Simulation summary

formula  case  method  remark  result
monoclinic hafnium(IV) oxide  complex of a La-for-Hf substitution and an O vacancy, charge 0, spin 1/2, on the O site with 3 Hf at a mean 2.08 Å, about C1 symmetry, nucleus: Hf with 6 O at 2.01 to 2.24 Å, 3.57 Å from the atom with the most spin  r2SCAN on HSE06 geometries  hardly checked against measurements for such a metal; the orbital term is left out, and may be large; the isotropic part lacks core polarization  isotropic hyperfine coupling constant of ¹⁷⁷Hf 111 MHz; ¹⁷⁷Hf anisotropic hyperfine parameter b (A∥ = a + 2b) 12.2 MHz
non-crystalline In–Ga–Zn oxide with [In]:[Ga]:[Zn] = 10:1:1  O atom (bonded to 3 In at 2.09 to 2.14 Å), defect-free, quenched sample 3  DFT (r2SCAN)  such values missed their lab check; a learned potential made the glass  electric quadrupole coupling constant C_Q of the O-17 nucleus 4.84 MHz; EFG tensor asymmetry 0.42